First-principles data

Measurements on InN (P63mc) find a bulk modulus of 139 GPa (wurtzite, from measured elastic constants). With r2SCAN, we obtain for wurtzite indium nitride a B_0 of 138 GPa. Calculations on a free-standing 2D crystal of titanium ditelluride (TiTe2) with PBEsol yield a DOS near E_F (about ±0.2 eV) of 0.498 states/eV per atom. With PBE, we obtain for ordered Hf0.8Ti0.2O2 [C2/m] a ΔE_f of -3.4 eV per atom. Calculations on ordered Ta0.5Nb0.5N [P3m1] with PET-MAD-S 1.6 (machine-learned potential) yield a single-crystal elastic constant C44 of 43.76 GPa, a polycrystalline Poisson's ratio ν (Hill average) of 0.380, an aggregate compressional wave velocity V_P of 5.775 km s⁻¹, a v_t (polycrystal) of 2.539 km s⁻¹ and a θ_D from elastic constants of 363.4 K. With PBEsol, we obtain for HfSn2SiO8 [Cmm2] a cell length a of 6.555 angstrom, a b lattice parameter of 6.570 angstrom, a lattice constant c of 6.173 angstrom, a D_calc of 7.145 g/cm^3 and an average nearest-neighbour interatomic distance of 1.909 angstrom. With SCAN, we obtain for Nb4KO5F [P4/mmm] (remark: doubtful: it includes the strain energy of another functional's geometry) a ΔE_f of -2.6 eV per atom. With PBE+D3(BJ), we obtain for HgClI [P-4m2] a ΔE_f of -0.6 eV per atom. When SiC (phase not stated) is measured, the formation enthalpy is -65.3 kJ/mol, or -0.338 eV/atom (298 K). With LDA, we obtain for 24R-silicon carbide [R3m] a ΔE_f of -0.3 eV per atom.